Computed values

* Al₆NAsSb₄ (C2), neutral Sb vacancy (site 4 of 4), supercell size: 36 atoms: HSE06 computed E_LUMO − E_HOMO 0.000 eV
* Ge₅Si₂C (Cm), neutral C vacancy, supercell size: 32 atoms: r²SCAN near-Fermi-level density of states (DOS, window half-width ≈ 0.4 eV) 0.149 states/eV per atom
* ThPb3, (111) film, about 11 Å thick, with Bi for the outermost Pb: r²SCAN (remark: doubtful) near-Fermi-level density of states (DOS, window half-width ≈ 0.2 eV) 0.673 states/eV per atom
* HfCoSi (P4/nmm): LDA near-Fermi-level density of states (DOS, window half-width ≈ 0.4 eV) 0.690 states/eV per atom